When F at the asymmetric 60° grain boundary (-9 3 4)/(-5 -1 20) in C11b MoSi2 (lowest arrangement found, 3.32 solute atoms per nm²) is calculated with RPBE (remark: not checked against measurements; the solute changed the boundary's structure; counted from an added atom in the bulk, though it's lower there on a host's site; may not be converged with the cell's size; a lower structure may exist), the segregation energy from an interstitial site in bulk MoSi2 (negative if bound) (mean per solute atom) is -4.35 eV.